Relaxed structures from a DFT study of a vacancy of Ge next to interstitial O in Ge (Fd-3m)

They can include metastable forms and reference structures, such as a clean host or a free molecule. Learned potentials proposed many of the starting structures, and made any amorphous part.

A periodic cell (Ge215O, charge -2), relaxed in HSE06:
216
Lattice="-16.9712 0.0001 0 -0.0001 16.9732 0 0 0 -16.9735" pbc="T T T"
Ge -16.26 0.704 -16.269
Ge -10.586 0.701 -16.274
Ge -4.949 0.712 -16.262
Ge -13.41 3.497 -16.292
Ge -2.117 3.54 -16.262
Ge -7.771 3.555 -16.265
Ge -16.204 6.319 -16.303
Ge -10.615 6.384 -16.268
Ge -4.928 6.385 -16.255
Ge -7.776 9.2 -16.261
Ge -10.621 12.028 -16.269
Ge -7.766 14.84 -16.264
Ge -13.425 14.864 -16.277
Ge -2.11 14.85 -16.255
Ge -13.527 9.315 -16.175
Ge -16.164 12.014 -16.186
Ge -4.912 12.005 -16.242
Ge -1.942 9.209 -16.086
Ge -12.004 2.104 -14.858
Ge -6.368 2.126 -14.851
Ge -0.707 2.116 -14.851
Ge -14.819 4.895 -14.883
Ge -9.195 4.968 -14.856
Ge -12.051 7.817 -14.895
Ge -9.205 10.611 -14.852
Ge -0.708 13.421 -14.853
Ge -14.851 16.261 -14.851
Ge -9.18 16.26 -14.852
Ge -3.538 16.264 -14.852
Ge -3.546 4.941 -14.844
Ge -6.352 7.796 -14.842
Ge -3.468 10.643 -14.789
Ge -12.033 13.444 -14.849
Ge -6.348 13.426 -14.847
Ge -0.538 7.59 -14.683
Ge -15.121 10.434 -14.582
Ge -13.399 6.319 -13.497
Ge -13.516 12.014 -13.537
Ge -13.433 0.704 -13.441
Ge -7.779 0.71 -13.437
Ge -2.124 0.703 -13.434
Ge -16.264 3.531 -13.437
Ge -10.598 3.532 -13.447
Ge -4.959 3.532 -13.428
Ge -2.158 6.318 -13.379
Ge -7.778 6.38 -13.437
O -16.268 7.984 -13.433
Ge -10.637 9.201 -13.443
Ge -4.92 9.201 -13.432
Ge -7.778 12.017 -13.437
Ge -16.264 14.841 -13.437
Ge -10.608 14.853 -13.447
Ge -4.95 14.853 -13.428
Ge -2.041 12.015 -13.338
Ge -0.436 10.436 -12.294
Ge -15.019 7.589 -12.192
Ge -12.089 10.643 -12.086
Ge -14.85 2.116 -12.024
Ge -9.189 2.127 -12.024
Ge -3.553 2.104 -12.017
Ge -12.012 4.942 -12.031
Ge -0.738 4.895 -11.992
Ge -6.362 4.968 -12.019
Ge -9.205 7.796 -12.033
Ge -3.506 7.817 -11.981
Ge -6.352 10.611 -12.023
Ge -14.849 13.421 -12.022
Ge -9.209 13.426 -12.028
Ge -3.524 13.444 -12.026
Ge -12.019 16.264 -12.023
Ge -6.378 16.26 -12.023
Ge -0.706 16.261 -12.024
Ge -13.615 9.209 -10.788
Ge -2.029 9.314 -10.701
Ge -16.364 12.015 -10.689
Ge -16.268 0.704 -10.606
Ge -10.608 0.712 -10.613
Ge -4.971 0.701 -10.6
Ge -13.44 3.54 -10.613
Ge -2.147 3.497 -10.583
Ge -7.786 3.555 -10.61
Ge -16.323 6.318 -10.571
Ge -10.629 6.385 -10.62
Ge -4.942 6.384 -10.607
Ge -7.781 9.2 -10.614
Ge -10.645 12.005 -10.633
Ge -4.936 12.028 -10.606
Ge -7.791 14.84 -10.611
Ge -13.447 14.85 -10.62
Ge -2.132 14.864 -10.598
Ge -12.133 7.816 -9.306
Ge -14.913 10.643 -9.262
Ge -12.024 2.126 -9.197
Ge -6.375 2.134 -9.192
Ge -0.713 2.104 -9.176
Ge -14.858 4.941 -9.184
Ge -9.209 4.972 -9.198
Ge -3.541 4.956 -9.189
Ge -6.365 7.789 -9.191
Ge -0.75 7.817 -9.224
Ge -9.214 10.611 -9.211
Ge -3.511 10.592 -9.218
Ge -12.033 13.436 -9.206
Ge -6.368 13.429 -9.197
Ge -0.704 13.444 -9.206
Ge -14.85 16.264 -9.192
Ge -9.198 16.265 -9.198
Ge -3.546 16.272 -9.184
Ge -13.44 0.712 -7.781
Ge -7.783 0.708 -7.781
Ge -2.129 0.701 -7.758
Ge -16.274 3.532 -7.77
Ge -10.611 3.545 -7.784
Ge -4.956 3.545 -7.774
Ge -13.447 6.385 -7.801
Ge -7.785 6.377 -7.781
Ge -2.123 6.384 -7.788
Ge -16.27 9.201 -7.81
Ge -10.665 9.189 -7.838
Ge -4.943 9.21 -7.787
Ge -13.46 12.005 -7.818
Ge -7.789 12.017 -7.784
Ge -2.124 12.028 -7.794
Ge -10.615 14.847 -7.787
Ge -4.955 14.844 -7.775
Ge -16.274 14.853 -7.78
Ge -14.851 2.126 -6.362
Ge -9.196 2.127 -6.368
Ge -3.538 2.134 -6.354
Ge -12.025 4.972 -6.381
Ge -6.369 4.963 -6.36
Ge -0.711 4.968 -6.367
Ge -14.86 7.796 -6.378
Ge -9.218 7.795 -6.39
Ge -3.539 7.789 -6.364
Ge -12.038 10.611 -6.386
Ge -6.364 10.61 -6.365
Ge -0.708 10.611 -6.377
Ge -14.855 13.426 -6.381
Ge -9.196 13.438 -6.369
Ge -3.533 13.429 -6.361
Ge -12.025 16.265 -6.37
Ge -6.365 16.268 -6.365
Ge -0.707 16.26 -6.352
Ge -16.264 0.71 -4.95
Ge -10.609 0.708 -4.955
Ge -7.778 3.54 -4.951
Ge -13.437 3.555 -4.959
Ge -16.264 6.38 -4.951
Ge -10.608 6.377 -4.958
Ge -13.441 9.2 -4.953
Ge -7.778 9.198 -4.951
Ge -16.264 12.017 -4.951
Ge -10.611 12.017 -4.962
Ge -13.438 14.84 -4.963
Ge -7.778 14.851 -4.951
Ge -4.948 0.708 -4.946
Ge -2.12 3.555 -4.943
Ge -4.948 6.377 -4.944
Ge -2.116 9.2 -4.948
Ge -4.946 12.017 -4.94
Ge -2.119 14.84 -4.938
Ge -12.019 2.134 -3.547
Ge -6.361 2.127 -3.533
Ge -0.706 2.127 -3.54
Ge -14.846 4.968 -3.534
Ge -9.188 4.963 -3.541
Ge -3.532 4.972 -3.52
Ge -12.018 7.789 -3.538
Ge -6.339 7.795 -3.511
Ge -0.697 7.796 -3.524
Ge -14.849 10.611 -3.524
Ge -9.193 10.61 -3.536
Ge -3.519 10.611 -3.516
Ge -12.024 13.43 -3.54
Ge -6.361 13.438 -3.533
Ge -0.702 13.426 -3.52
Ge -14.85 16.26 -3.549
Ge -9.192 16.268 -3.537
Ge -3.532 16.265 -3.531
Ge -13.427 0.701 -2.143
Ge -7.774 0.708 -2.12
Ge -2.117 0.712 -2.121
Ge -16.254 3.533 -2.131
Ge -10.601 3.545 -2.128
Ge -4.946 3.545 -2.118
Ge -13.434 6.384 -2.114
Ge -7.771 6.377 -2.121
Ge -2.11 6.385 -2.1
Ge -16.258 9.201 -2.092
Ge -10.613 9.21 -2.115
Ge -4.892 9.189 -2.064
Ge -13.433 12.028 -2.108
Ge -7.768 12.017 -2.118
Ge -2.097 12.005 -2.083
Ge -10.602 14.844 -2.127
Ge -4.942 14.847 -2.114
Ge -16.254 14.853 -2.121
Ge -14.844 2.104 -0.725
Ge -9.182 2.134 -0.709
Ge -3.533 2.126 -0.705
Ge -0.699 4.942 -0.717
Ge -12.016 4.956 -0.713
Ge -6.348 4.972 -0.704
Ge -14.807 7.817 -0.678
Ge -9.191 7.789 -0.711
Ge -12.045 10.592 -0.684
Ge -6.343 10.611 -0.691
Ge -14.853 13.444 -0.696
Ge -9.189 13.43 -0.704
Ge -3.524 13.436 -0.696
Ge -12.011 16.272 -0.717
Ge -6.359 16.265 -0.704
Ge -0.707 16.264 -0.709
Ge -3.423 7.816 -0.595
Ge -0.644 10.643 -0.64
